{"formula": "perovskite SrHfS3", "sg": "Pnma", "xc": "HISS+SOC", "calculated minimum vertical band gap [eV]": 2.669}
{"formula": "CdRbGeAs₂(001) surface", "sg": "P-1", "case": "12.2 Å thick layer", "xc": "HISS", "calculated minimum vertical band gap [eV]": 1.928}
{"formula": "SrPo(001) surface", "sg": "Fm-3m", "case": "13.5 Å thick layer", "xc": "HISS+SOC", "calculated minimum vertical band gap [eV]": 1.869}
{"formula": "Cd2HgSe2Te", "sg": "Cm", "case": "(010) surface, 4.4 Å film", "xc": "hybrid DFT (HSE06)", "calculated minimum vertical band gap [eV]": 2.441}
{"formula": "RhInF₆", "sg": "C2/m", "case": "freestanding sheet, 1-layer-thick film", "xc": "rVV10", "calculated minimum vertical band gap [eV]": 1.510}
{"formula": "Ag2GaBS4", "sg": "I-4", "case": "(100) surface, 11.0 Å film", "xc": "r2SCAN+rVV10", "calculated minimum vertical band gap [eV]": 1.613}
{"formula": "ZnMg₃O₄", "sg": "Imm2", "xc": "hybrid DFT (HSE06)", "calculated minimum vertical band gap [eV]": 4.563}
{"formula": "Hg₄CdS₂Se₃(100) surface", "sg": "I-4m2", "case": "6.4 Å thick layer", "xc": "hybrid DFT (HSE06)", "calculated minimum vertical band gap [eV]": 1.479}